First-principles data

| formula | space group | functional | result |
|---|---|---|---|
| ScSeBr | Pmmn | r2SCAN+rVV10 | CBM effective mass 1.40 m0 |
| InAsO3 | R3m | r²SCAN | m*_DOS (electrons) 0.49 m0; effective density of states in the conduction band at 300 K 8.7e+18 cm^-3; ΔE to next CB 2.16 eV; hole effective mass mh* 2.7 m0; m*_DOS,h 2.7 m0; Nv at 300 K 1.1e+20 cm^-3 |